Formula & Space group & Case & Method & Remark & log₁₀(N$_{vac}$/N$_{host}$) for a trapped Br fraction of 0.5 at T = 100 °C & log₁₀(N$_{vac}$/N$_{host}$) for a trapped Br fraction of 0.5 at T = 400 °C & log₁₀(N$_{vac}$/N$_{host}$) for a trapped Br fraction of 0.5 at T = 800 °C \\
\hline
ruthenium monosilicide & Pm$\bar{3}$m, #221 & V_Ru–Br complex & r2SCAN+rVV10 on rescaled r2SCAN geometries & not checked against measurements; the small cell strains the interstitial, raising its energy & -70.6 & -39.6 & -25.0 \\
Al3Sc & Pm-3m & Br trapped at a vacancy of Sc & r2SCAN & not checked against measurements & -31.7 & -17.4 & -10.8 \\
WC & P-6m2 & Br trapped at a vacancy of C & r2SCAN & not checked against measurements; the small cell strains the interstitial, raising its energy & -101.7 & -56.1 & -34.9 \\
IrAl & Pm-3m & Br trapped at a vacancy of Ir & r2SCAN & not checked against measurements; the real crystal is probably full of vacancies, unlike this ideal one; the small cell strains the interstitial, raising its energy & -73.5 & -41.0 & -26.0 \\